Calculated properties

Formula, Symmetry, Case, Theory, Result
CrFeMgO₄, No. 74, -, HSE, calculated VBM–CBM gap 2.73 eV
Ca₂BaSb₂, No. 164, -, AFQMC on cohesion (with the RPA's size correction), E_coh (AFQMC) 3.441 eV per atom; fraction of the cohesive energy due to electron correlation 37 %
Y₂Ba₃O₆, No. 139, (101) surface plane, r²SCAN, surface formation energy 0.66 J/m2
Mo₃ZrB₂C₂, No. 38, (110) surface plane, r²SCAN, surface formation energy 2.02 J/m2